DFT results

crystal; case; functional; remark; preferred charge state in the p-type limit (Fermi level at the Si0.75Ge0.25 VBM) [e]; stable charge state for the Fermi level at the Si0.75Ge0.25 conduction band minimum [e]
Si dangling bond (backed by three Si) with B in place of the Si near the interface of SiO2 on Si0.75Ge0.25(001) strained to Si; 0.8 Å from interface 2 on the Si0.75Ge0.25 side; TASK; "one site in one model; shallow levels aren't counted"; 0.00; -1